formula, space group, system, functional, result
ScIrCoGa, F-43m, "Zr on the Sc site (Zr(Sc)), substitution level 1/8", r²SCAN, substitution energy -0.30 eV
MoPt2, Immm, "(110) surface, 13.5 Å film", r2SCAN+SOC, density of states within about 0.2 eV of the Fermi level 0.693 states/eV per atom
YCu2Si2, -, "(100) slab, ≈8-Å-thick layer", HSE, density of states within about 0.2 eV of the Fermi level 0.301 states/eV per atom
Ti3FeN, Cmcm, "P on the N site (P(N)), substitution level 1/6", HSE12, density of states within about 0.4 eV of the Fermi level 0.287 states/eV per atom